reaction MoHCp2* → MoCp2* + H* on Si-terminated Mo3Si(110) by optB88-vdW//rev-vdW-DF2 (remark: this method puts whole depositions too far uphill) → ΔE_rxn (species adsorbed separately) 0.19 eV
CoSi₂ (cobalt disilicide) (Fm3̄m), freestanding 0.71 nm (100) film, 5 atomic planes, Si termination on each side, ordered H adsorption on the top surface at 7.1 atoms nm⁻² by r2SCAN → separation of atomic planes 1 and 2 from the top after relaxation 1.282 Å, separation of atomic planes 2 and 3 from the top after relaxation 1.349 Å, separation of atomic planes 3 and 4 from the top after relaxation 1.312 Å
the aqueous equilibrium [NbO(OH)4(H2O)]⁻ + H4SiO4 ⇌ [NbO(H3SiO4)(OH)3(H2O)]⁻ + H2O, ligand, in any protonation state: silicate by LC-ωPBE-D3(BJ)/SMD//B3LYP-D4 with no outer waters (remark: not checked against measurements, and ωB97M-V/SMD's mean absolute error on binding constants is 8.1 log units) → log Keq at 25 °C 4.7
reaction TiCl4(g) + 7/3 Al(CH3)3(g) + 7/2 H2(g) → TiAl(s) + 4/3 AlCl3(g) + 7 CH4(g) by ωB97M-V with measured sublimation enthalpies and rev-vdW-DF2's formation energy of the solid (remark: this method missed its lab check) → change in enthalpy on reaction, ΔH, at 298 K -5.23 eV
2H-tungsten diselenide (P6₃/mmc), In replacing W (In_W) by r2SCAN+rVV10 → distance between In and its nearest neighbor Se in the 0 charge state 2.65 Å, off-center displacement of In (charge state 0) 0.10 Å, distance between In and its nearest neighbor Se in the -2 charge state 2.63 Å, off-center displacement of In (charge state -2) 0.10 Å
non-crystalline In-Ga oxide of metal composition In:Ga = 1:5, O atom (bonded to 1 In and 2 Ga; 3.43 Å from the defect) at an O vacancy (charge +2; the missing O was bonded to 1 In and 2 Ga; nearest metals Ga at 2.0 Å, In at 2.4 Å, Ga at 2.5 Å, Ga at 3.4 Å and Ga at 3.7 Å) by r2SCAN (remark: such values missed their lab check; a learned potential made the glass; the structure isn't a minimum in HSE06; includes a lasting rearrangement of the glass) → NQCC C_Q for ¹⁷O 4.33 MHz, EFG tensor asymmetry 0.19
NH2NH adsorbed on Ru(0001) precovered with 1.9 (EtCp) per nm², 1.59 nm² cell by rev-vdW-DF2 (remark: this method missed its lab check on clean surfaces) → ΔE_form (ref. NH₃(g) and H₂(g)) 0.45 eV
amorphous InGaZnO₄ with a low mass density of 5.53 g cm⁻³, Ga atom (with a share of the trapped electrons; neighbours O at 1.89, 1.91 and 1.94 Å; nearest metal Zn at 2.55 Å; 1.39 Å from the defect) at an O vacancy (charge 0; the missing O was bonded to 2 In, 1 Ga and 1 Zn; nearest metals Ga at 1.4 Å, Zn at 1.6 Å, In at 2.5 Å, In at 2.9 Å and Ga at 3.1 Å) by HSE06 ΔSCF on r2SCAN geometries (remark: not checked against measurements; a learned potential made the glass) → XPS chemical shift ΔEb of the Ga 2p level relative to its mean in the defect-free film -0.32 eV